First-principles data

Calculations on monoclinic (P21/c) Hf0.25Zr0.75O2 with La on 12.5% of the cation sites and compensating vacancies on 3.12% of the O sites (stress-free, one quasi-random Zr21Hf7La4O62 cell) with r2SCAN+rVV10 (remark: not checked against measurements; the polar phase is strongly distorted) yield a ΔE relative to the polar Pca2_1 phase of 5.0 meV per formula unit.
With r2SCAN+rVV10, we obtain for Ba-doped antipolar orthorhombic Pbca Hf<sub>0.25</sub>Zr<sub>0.75</sub>O<sub>2</sub> with 3.12% Ba on the cation sites and 1.56% charge-compensating O vacancies on the O sites (fully relaxed, single Zr<sub>24</sub>Hf<sub>7</sub>BaO<sub>63</sub> SQS) (remark: not checked against measurements) a ΔE relative to the polar Pca2_1 phase of -15.3 meV per formula unit.
With DFT (LDA), we obtain for antipolar orthorhombic Hf<sub>0.5</sub>Zr<sub>0.5</sub>O<sub>2</sub> (Pbca) with 6.25% of the cations replaced by Y and 3.12% of the anions by H (fully relaxed, single Hf<sub>15</sub>Zr<sub>15</sub>Y<sub>2</sub>O<sub>62</sub>H<sub>2</sub> SQS) (remark: not checked against measurements) a ΔE relative to the polar Pca2_1 phase of -12.1 meV per formula unit.
With DFT (LDA), we obtain for the monoclinic P21/c phase of HfO<sub>2</sub> with 6.25% of its cations replaced by Sr, one adjacent cation plane after another along the c axis of the polar phase, and 3.12% of its O atoms removed for charge neutrality (Hf<sub>30</sub>Sr<sub>2</sub>O<sub>62</sub> supercell, zero stress) (remark: not checked against measurements) a ΔE relative to the polar Pca2_1 phase of -39.2 meV per formula unit.
Calculations on Hf<sub>0.5</sub>Zr<sub>0.5</sub>O<sub>2</sub> + 3.12 at.% Ba + 6.25 at.% Ta (cation basis), orthorhombic Pbca, antipolar (fully relaxed, single Zr<sub>15</sub>Hf<sub>14</sub>Ta<sub>2</sub>BaO<sub>64</sub> SQS) with DFT (LDA) (remark: not checked against measurements) yield a ΔE relative to the polar Pca2_1 phase of -17.5 meV per formula unit.
Calculations on ZrO<sub>2</sub>, tetragonal, S.G. P42/nmc, cation sites 9.38% Ga and 9.38% V (fully relaxed, single Zr<sub>26</sub>Ga<sub>3</sub>V<sub>3</sub>O<sub>64</sub> SQS) with DFT-r2SCAN (remark: the same calculation in r2SCAN+rVV10 missed its lab check; the polar phase is strongly distorted; the tetragonal cell is distorted, and is tetragonal only on average) yield a ΔE relative to the polar Pca2_1 phase of -45.1 meV per formula unit.
Calculations on HfO<sub>2</sub>, tetragonal, S.G. P42/nmc, cation sites 12.5% Y and 6.25% W (fully relaxed, single Hf<sub>26</sub>Y<sub>4</sub>W<sub>2</sub>O<sub>64</sub> SQS) with HSE06 on r2SCAN+rVV10 geometries (remark: the same calculation in r2SCAN+rVV10 missed its lab check; the tetragonal cell is distorted, and is tetragonal only on average) yield a ΔE relative to the polar Pca2_1 phase of -6.4 meV per formula unit.
With DFT-PBEsol, we obtain for ZrO<sub>2</sub> + 12.5 at.% Sc + 6.25 at.% W (cation basis), orthorhombic Pbca, antipolar (fully relaxed, single Zr<sub>26</sub>Sc<sub>4</sub>W<sub>2</sub>O<sub>64</sub> SQS) (remark: not checked against measurements) a ΔE relative to the polar Pca2_1 phase of -6.0 meV per formula unit.
Calculations on Ti-doped orthorhombic Pbcn Hf<sub>0.75</sub>Zr<sub>0.25</sub>O<sub>2</sub> with 3.12% of cation sites doped (fully relaxed, single Hf<sub>23</sub>Zr<sub>8</sub>TiO<sub>64</sub> SQS) with DFT-PBEsol (remark: not checked against measurements) yield a ΔE relative to the polar Pca2_1 phase of 64.6 meV per formula unit.
Calculations on charge-compensated Ho-doped tetragonal ZrO<sub>2</sub> (P42/nmc) with Ho on 6.25% of cation sites and vacancies on 1.56% of O sites (fully relaxed, single Zr<sub>30</sub>Ho<sub>2</sub>O<sub>63</sub> SQS) with r2SCAN+rVV10 (remark: this method missed its lab check) yield a ΔE relative to the polar Pca2_1 phase of -2.8 meV per formula unit.
With DFT (LDA), we obtain for (Sc, W) co-doped monoclinic ZrO<sub>2</sub> (P21/c) with 6.25% Sc and 3.12% W on the cation sites (fully relaxed, single Zr<sub>29</sub>Sc<sub>2</sub>WO<sub>64</sub> SQS) (remark: not checked against measurements) a ΔE relative to the polar Pca2_1 phase of -39.1 meV per formula unit.
With DFT-PBEsol, we obtain for Hf<sub>0.5</sub>Zr<sub>0.5</sub>O<sub>2</sub>, tetragonal, S.G. P42/nmc, cation sites 3.12% Sc and 3.12% P (fully relaxed, single Hf<sub>15</sub>Zr<sub>15</sub>ScPO<sub>64</sub> SQS) (remark: the same calculation in r2SCAN+rVV10 missed its lab check) a ΔE relative to the polar Pca2_1 phase of -17.7 meV per formula unit.
Calculations on Hf<sub>0.25</sub>Zr<sub>0.75</sub>O<sub>2</sub> with the monoclinic P21/c structure, Sr acceptors on 3.12% of the cation sublattice, O-site vacancies (1.56%) providing charge compensation (fully relaxed, single Zr<sub>24</sub>Hf<sub>7</sub>SrO<sub>63</sub> SQS) with DFT-PBEsol (remark: not checked against measurements) yield a ΔE relative to the polar Pca2_1 phase of -41.2 meV per formula unit.
With DFT-r2SCAN, we obtain for monoclinic (P21/c) ZrO<sub>2</sub> with Y on 3.12% of cation sites and Cl on 1.56% of anion sites (fully relaxed, single Zr<sub>31</sub>YO<sub>63</sub>Cl SQS) (remark: not checked against measurements) a ΔE relative to the polar Pca2_1 phase of -52.1 meV per formula unit.
Calculations on monoclinic (P21/c) Hf0.75Zr0.25O2 with Ca on 3.12% of the cation sites and compensating vacancies on 1.56% of the O sites (stress-free, one quasi-random Hf23Zr8CaO63 cell) with DFT-r2SCAN (remark: not checked against measurements) yield a ΔE relative to the polar Pca2_1 phase of -51.8 meV per formula unit.
Calculations on ZrO<sub>2</sub> with the monoclinic P21/c structure, Tb acceptors on 12.5% of the cation sublattice, O-site vacancies (3.12%) providing charge compensation (fully relaxed, single Zr<sub>28</sub>Tb<sub>4</sub>O<sub>62</sub> SQS) with DFT-PBEsol (remark: not checked against measurements; a more distorted form of the stress-free polar phase is lower) yield a ΔE relative to the polar Pca2_1 phase of -40.0 meV per formula unit.
Calculations on monoclinic (P21/c) Hf<sub>0.5</sub>Zr<sub>0.5</sub>O<sub>2</sub> with Sc on 3.12% of cation sites and F on 1.56% of anion sites (fully relaxed, single Zr<sub>16</sub>Hf<sub>15</sub>ScO<sub>63</sub>F SQS) with r2SCAN+rVV10 (remark: not checked against measurements) yield a ΔE relative to the polar Pca2_1 phase of -37.7 meV per formula unit.
With DFT-r2SCAN, we obtain for HfO<sub>2</sub> with the monoclinic P21/c structure, Cr acceptors on 12.5% of the cation sublattice, O-site vacancies (3.12%) providing charge compensation (fully relaxed, single Hf<sub>28</sub>Cr<sub>4</sub>O<sub>62</sub> SQS) (remark: not checked against measurements) a ΔE relative to the polar Pca2_1 phase of -66.2 meV per formula unit.
With r2SCAN+rVV10, we obtain for Hf<sub>0.5</sub>Zr<sub>0.5</sub>O<sub>2</sub> + 3.12 at.% Al + 3.12 at.% P (cation basis), orthorhombic Pbca, antipolar (fully relaxed, single Hf<sub>15</sub>Zr<sub>15</sub>AlPO<sub>64</sub> SQS) (remark: not checked against measurements) a ΔE relative to the polar Pca2_1 phase of 0.4 meV per formula unit.
With DFT-PBEsol, we obtain for Hf<sub>0.25</sub>Zr<sub>0.75</sub>O<sub>2</sub> with the monoclinic P21/c structure, Sc acceptors on 12.5% of the cation sublattice, O-site vacancies (3.12%) providing charge compensation (fully relaxed, single Zr<sub>21</sub>Hf<sub>7</sub>Sc<sub>4</sub>O<sub>62</sub> SQS) (remark: not checked against measurements) a ΔE relative to the polar Pca2_1 phase of -48.2 meV per formula unit.
Calculations on ZrO<sub>2</sub> + 6.25 at.% Y + 3.12 at.% W (cation basis), orthorhombic Pbca, antipolar (fully relaxed, single Zr<sub>29</sub>Y<sub>2</sub>WO<sub>64</sub> SQS) with DFT-r2SCAN (remark: not checked against measurements) yield a ΔE relative to the polar Pca2_1 phase of -10.1 meV per formula unit.
With r2SCAN+rVV10, we obtain for non-polar orthorhombic (Pbcn) HfO2 with Y on 9.38% of the cation sites and V on 9.38% of the cation sites (stress-free, one quasi-random Hf26Y3V3O64 cell) (remark: not checked against measurements) a ΔE relative to the polar Pca2_1 phase of 35.2 meV per formula unit.
Calculations on charge-compensated Pr-doped tetragonal ZrO<sub>2</sub> (P42/nmc) with Pr on 12.5% of cation sites and vacancies on 3.12% of O sites (fully relaxed, single Zr<sub>28</sub>Pr<sub>4</sub>O<sub>62</sub> SQS) with r2SCAN+rVV10 (remark: this method missed its lab check; the polar phase is strongly distorted) yield a ΔE relative to the polar Pca2_1 phase of -29.3 meV per formula unit.
Calculations on La-doped antipolar orthorhombic Pbca Hf<sub>0.25</sub>Zr<sub>0.75</sub>O<sub>2</sub> with 6.25% La on the cation sites and 1.56% charge-compensating O vacancies on the O sites (fully relaxed, single Zr<sub>23</sub>Hf<sub>7</sub>La<sub>2</sub>O<sub>63</sub> SQS) with DFT-r2SCAN (remark: not checked against measurements) yield a ΔE relative to the polar Pca2_1 phase of -4.8 meV per formula unit.
With HSE06 on r2SCAN+rVV10 geometries, we obtain for HfO<sub>2</sub> in the antipolar Pbca phase with Ca substituting on 3.12% of cation sites and O-site vacancies on 1.56% (compensating) plus 3.12% (uncompensated) of O sites (fully relaxed, single Hf<sub>31</sub>CaO<sub>61</sub> SQS) (remark: not checked against measurements) a ΔE relative to the polar Pca2_1 phase of -9.0 meV per formula unit.
With r2SCAN+rVV10, we obtain for antipolar orthorhombic (Pbca) Hf0.75Zr0.25O2 with Gd on 12.5% of the cation sites and compensating vacancies on 3.12% of the O sites (stress-free, one quasi-random Hf21Zr7Gd4O62 cell) (remark: not checked against measurements) a ΔE relative to the polar Pca2_1 phase of -2.3 meV per formula unit.
With DFT (LDA), we obtain for Tb-doped antipolar orthorhombic Pbca HfO<sub>2</sub> with 6.25% Tb on the cation sites and 1.56% charge-compensating O vacancies on the O sites (fully relaxed, single Hf<sub>30</sub>Tb<sub>2</sub>O<sub>63</sub> SQS) (remark: not checked against measurements) a ΔE relative to the polar Pca2_1 phase of -10.8 meV per formula unit.
Calculations on Y-P co-doped Pbcn HfO<sub>2</sub> (3.12 cat.% Y, 3.12 cat.% P) (fully relaxed, single Hf<sub>30</sub>YPO<sub>64</sub> SQS) with r2SCAN+rVV10 (remark: not checked against measurements) yield a ΔE relative to the polar Pca2_1 phase of 66.3 meV per formula unit.
With HSE06 on r2SCAN+rVV10 geometries, we obtain for Si-doped monoclinic Hf<sub>0.5</sub>Zr<sub>0.5</sub>O<sub>2</sub> (P21/c) with 3.12% of cation sites doped and uncompensated O vacancies on 3.12% of O sites (fully relaxed, single Zr<sub>16</sub>Hf<sub>15</sub>SiO<sub>62</sub> SQS) (remark: not checked against measurements) a ΔE relative to the polar Pca2_1 phase of -46.2 meV per formula unit.
Calculations on ZrO<sub>2</sub>, tetragonal, S.G. P42/nmc, cation sites 3.12% Si and 3.12% Ce (fully relaxed, single Zr<sub>30</sub>SiCeO<sub>64</sub> SQS) with DFT-r2SCAN (remark: the same calculation in r2SCAN+rVV10 missed its lab check) yield a ΔE relative to the polar Pca2_1 phase of -24.6 meV per formula unit.
With DFT (LDA), we obtain for Pbca HfO<sub>2</sub> with 12.5% Y on the cation sublattice, charge-compensating vacancies on 3.12% of O sites and plane-by-plane dopant filling of adjacent cation planes perpendicular to the polar phase's b axis (Hf<sub>28</sub>Y<sub>4</sub>O<sub>62</sub> supercell, zero stress) (remark: not checked against measurements) a ΔE relative to the polar Pca2_1 phase of 2.1 meV per formula unit.
Calculations on Hf<sub>0.5</sub>Zr<sub>0.5</sub>O<sub>2</sub> + 3.12 at.% Si + 3.12 at.% Ce (cation basis), orthorhombic Pbca, antipolar (fully relaxed, single Hf<sub>15</sub>Zr<sub>15</sub>SiCeO<sub>64</sub> SQS) with r2SCAN+rVV10 (remark: not checked against measurements) yield a ΔE relative to the polar Pca2_1 phase of 4.3 meV per formula unit.